rhombohedral Nb-W-Co-Cu compound NbWCo9Cu (space group R3m)
functional: LDA
remark: doubtful: it includes the strain energy of another functional's geometry
ΔHf: 0.00 eV/atom

NbSe (space group P-6m2)
functional: OFR2
ΔHf: -0.66 eV/atom

tetragonal lithium uranium oxide (Li4UO5) (space group I4/m)
functional: PBEsol
ΔHf: -2.56 eV/atom
experiment: formation enthalpy = -2639.4 kJ/mol (298.15 K, solution calorimetry)

monoclinic CaTeO3 (space group P2_1/c)
functional: PBEsol
ΔHf: -2.03 eV/atom
experiment: CaTeO3 (phase not stated): formation enthalpy = -1123 kJ/mol